Calculations on monoclinic KAgCdS2 [P2/c] with r²SCAN+rVV10 yield an energy above hull of 27 meV/atom, a cohesive energy of 3.10 eV/atom and a density of 4.21 g/cm³. With r2SCAN, we obtain for tetragonal Sc2MoNi9 [P4/mmm] a formation energy of -0.26 eV per atom. With r2SCAN, we obtain for hexagonal ZrMnAs [P-62m] a quadrupole coupling size (Mn) of 12.3 MHz and a highest NQR line (Mn) of 3.44 MHz. Calculations on cubic MnFeNiAl [F-43m] with r2SCAN yield an interband ε2 (3 eV) of 17 and an interband ε2 (5 eV) of 6.2. With r2SCAN, we obtain for orthorhombic La13Mg3 [Amm2] an electrons per atom (filled shells, La 5d) of 2.4, a band centre from the Fermi level (filled shells, La 5d) of -0.92 eV, an electrons per atom (filled shells, La 4f) of 0.1 and a band centre from the Fermi level (filled shells, La 4f) of -0.57 eV. Calculations on TaNiAs [Pnma] with r2SCAN (remark: metallic, and in good metals electrons carry most of the heat) yield a bulk over shear modulus of 2.78, a longitudinal sound speed of 4.98 km/s, a transverse sound speed of 2.46 km/s, a mean sound speed of 2.76 km/s, a Debye temperature of 340 K and a minimum lattice thermal conductivity of 0.95 W/(m K). Calculations on orthorhombic BaCoN [Pnma] with r2SCAN yield a distance to the next valence band of its spin of 0.00 eV. With r2SCAN, we obtain for orthorhombic NaLi2AsO4 [Pmn2_1] a field gradient Vzz (Na) of -1.38 ×10²¹ V/m², a field gradient's asymmetry (Na) of 0.51, a quadrupole coupling size (Na) of 3.47 MHz, a highest NQR line (Na) of 1.81 MHz, a field gradient Vzz (Li) of 0.074 ×10²¹ V/m² and a field gradient's asymmetry (Li) of 0.81. Calculations on rhombohedral W2Cr3Ge [R-3m] with r2SCAN yield a nearest neighbours (Cr–Cr) of 2.38 Å, a nearest neighbours (Cr–Ge) of 2.45 Å and a nearest neighbours (W–Ge) of 2.80 Å. With r2SCAN, we obtain for rhombohedral Li4AmSb2 [R-3m] a calculated band gap of 0.00 eV. With r²SCAN+rVV10, we obtain for monoclinic C16H12N2 [P2_1/c] a mean Bader charge (C) of 0.12 e, a mean Bader charge (H) of 0.06 e and a mean Bader charge (N) of -1.31 e. Calculations on orthorhombic Co5RhPt6 [Immm] with r2SCAN yield an electrons per atom (filled shells, Co 3d) of 7.6, a band centre from the Fermi level (filled shells, Co 3d) of -2.85 eV, an electrons per atom (filled shells, Rh 4d) of 8.3, a band centre from the Fermi level (filled shells, Rh 4d) of -2.77 eV, an electrons per atom (filled shells, Pt 5d) of 9.0 and a band centre from the Fermi level (filled shells, Pt 5d) of -3.75 eV. With r2SCAN, we obtain for orthorhombic SrPt5Ga2 [Immm] a reflectance (450 nm) of 61 %, a reflectance (550 nm) of 58 %, a reflectance (633 nm) of 58 % and a reflectance (650 nm) of 58 %. With r2SCAN, we obtain for tetragonal Sc3MgAg2 [P4/mmm] a mean Bader charge (Sc) of 1.36 e, a mean Bader charge (Mg) of -0.36 e and a mean Bader charge (Ag) of -1.87 e. With r2SCAN, we obtain for TlCr4VS8 [Cm] a calculated band gap of 0.67 eV. With r²SCAN+rVV10, we obtain for Rb2Cr2TiTe6 [C2/m] a calculated whole band gap of the insulating spin of 0.33 eV. Calculations on tetragonal ScCrRh14 [P4/mmm] with r2SCAN yield a nearest neighbours (Rh–Rh) of 2.66 Å, a nearest neighbours (Cr–Rh) of 2.70 Å and a nearest neighbours (Sc–Rh) of 2.70 Å. Calculations on rhombohedral CoIr2Ga4 [R-3m] with r2SCAN yield an absorption of a small sphere in water (400 to 700 nm) of 22 μm²/μm³ and an absorption of a small sphere in water (700 to 1350 nm) of 4.5 μm²/μm³. With r2SCAN, we obtain for Sr5Al2Si7 [C2/m] a mean Bader charge (Sr) of 1.34 e, a mean Bader charge (Al) of 1.28 e and a mean Bader charge (Si) of -1.33 e. With r²SCAN+rVV10, we obtain for tetragonal Cs2OsI2Cl4 [I4/mmm] an electron mass (in the ab plane) of 6.8 m_e and an electron mass (along c) of 5.1 m_e. Calculations on Mg4Cu2Ga5 [P2/m] with r2SCAN yield a colour CIELAB (L*) of 92, a colour CIELAB (a*) of -2, a colour CIELAB (b*) of 2 and a colour CIELAB (C*) of 3. Calculations on rhombohedral ZnPtF6 [R-3] with GW (G₀W₀@r²SCAN) yield a calculated band gap of 5.71 eV. With r2SCAN, we obtain for monoclinic CaCu3Sn2 [C2/m] an electrons per atom (filled shells, Cu 3d) of 9.8, a band centre from the Fermi level (filled shells, Cu 3d) of -3.22 eV, an electrons per atom (filled shells, Sn 5s) of 1.6, a band centre from the Fermi level (filled shells, Sn 5s) of -7.60 eV, an electrons per atom (filled shells, Sn 5p) of 3.5 and a band centre from the Fermi level (filled shells, Sn 5p) of -2.79 eV. Calculations on hexagonal LaCdTl [P6_3/mmc] with r2SCAN yield an elastic constant (C11) of 117 GPa, an elastic constant (C12) of 34.8 GPa, an elastic constant (C13) of 37.4 GPa, an elastic constant (C33) of 56.7 GPa and an elastic constant (C44) of 37.2 GPa.